Calculations on YNiAl6 [P4/mmm] with r2SCAN yield an absorption of a small sphere in water (400 to 700 nm) of 11 μm²/μm³ and an absorption of a small sphere in water (700 to 1350 nm) of 4.4 μm²/μm³.

With r2SCAN, we obtain for MgCrB14 [Imma] a largest spin moment within a sphere of 2.47 μB, a mean spin splitting in the top 1 eV of filled states of 0.228 eV, a mean spin splitting in the bottom 1 eV of empty states of 0.20 eV and a best other order less best altermagnet of 28 meV per magnetic atom.

With r²SCAN+U, we obtain for Ca3Co2O7 [Cmc2_1] an elastic constant (C11) of 264 GPa, an elastic constant (C12) of 126 GPa, an elastic constant (C13) of 114 GPa, an elastic constant (C22) of 196 GPa, an elastic constant (C23) of 111 GPa and an elastic constant (C33) of 201 GPa.

With r²SCAN+rVV10, we obtain for Tl2AgPSe4 [I-4] a distance to the next valence band of 0.67 eV.

Calculations on Zr6VAs2 [P-62m] with r2SCAN yield a states at the Fermi level per eV per atom of its element (Zr 4d) of 0.87, a states at the Fermi level per eV per atom of its element (V 3d) of 1.07, a states at the Fermi level per eV per atom of its element (As 4s) of 0.005 and a states at the Fermi level per eV per atom of its element (As 4p) of 0.088.

With r2SCAN, we obtain for HfTi2Zn9 [R-3m] a states at Fermi level with spin-orbit coupling of 0.38 per eV per atom and a cohesive energy with spin-orbit coupling of 2.59 eV/atom.

Calculations on Sr2SeS [P4/mmm] with r²SCAN+rVV10 yield an electron density of states mass of 0.89 m_e, an effective density of conduction states at 300 K of 2.1e+19 per cm³, a distance to the next conduction band of 0.00 eV, a hole mass of 0.85 m_e, a hole density of states mass of 1.7 m_e and an effective density of valence states at 300 K of 5.6e+19 per cm³.

With r2SCAN, we obtain for Ta3NbV4O20 [Pm] an energy above hull of 0.0 meV/atom, a cohesive energy of 6.58 eV/atom, a density of 4.18 g/cm³ and a formation energy with spin-orbit coupling of -2.803 eV/atom.